Simulation summary

| crystal | case | theory | remark | initial-state O 1s core-level shift (CLS) from the mean O binding energy in the defect-free film [eV] | initial-state contribution to the O 1s binding energy shift, referenced to the same atom with no defect present [eV] |
|---|---|---|---|---|---|
| a-In–Ga–Zn–O with cation ratio In:Ga:Zn = 1:3:6 | O atom (bonded to 1 In, 1 Ga and 1 Zn; to 1 In, 2 Ga and 1 Zn without the defect; 3.49 Å from the defect) at an O vacancy (charge +2; the missing O was bonded to 2 Ga and 1 Zn; nearest metals Ga at 1.6 Å, Ga at 2.0 Å, Zn at 2.4 Å, Ga at 3.3 Å and Zn at 3.3 Å) | r²SCAN | not checked against measurements; a learned potential made the glass; includes a lasting rearrangement of the glass; without the cell's charged background, about 0.2 eV higher per unit of positive charge; with the core hole its sign may differ | -0.25 | -0.07 |
| amorphous In-Ga oxide (In:Ga = 1:5) | O atom (neighbours Ga at 1.87 Å (which has 4 O), Ga at 1.88 Å (5 O), Ga at 1.90 Å (3 O); 2.64 Å from the defect) at interstitial H (charge -1; as H on metal; nearest metals Ga at 1.5 Å, Ga at 3.0 Å, Ga at 3.0 Å, Ga at 3.2 Å and Ga at 3.3 Å) | r²SCAN | not checked against measurements; a learned potential made the glass; usually not the lowest form at this charge; without the cell's charged background, about 0.2 eV higher per unit of positive charge; with the core hole its sign may differ | 0.02 | -0.61 |